Calculated properties

Within PBE+D3(BJ), InGaZnO4 (IGZO) (space group R3m, rhombohedral) (-1.5% biaxial strain parallel to (0001)) is found to have a cell volume per atom of 11.9 A^3/atom.
BaSrTi2O6 (BST50) (space group P4/mmm, tetragonal) (P = 6 GPa) was studied in GGA-PBE, where its cell volume per atom equals 12.3 A^3/atom.